First-principles data

- Ta2AlC MAX phase (P63/mmc), (0001) surface: RPA, on RPBE's structures adsorption energy of CO in the random phase approximation -2.18 eV
- Gd2RuCd (P4/mmm), (001) surface, sites: 1: RPA, on RPBE's structures adsorption energy of CO in the random phase approximation -2.07 eV
- (110) B2 RhGa surface: RPA, on RPBE's structures adsorption energy of CO in the random phase approximation -1.35 eV
- rock-salt TaC (Fm-3m), (100) surface: RPA, on RPBE's structures adsorption energy of CO in the random phase approximation -0.57 eV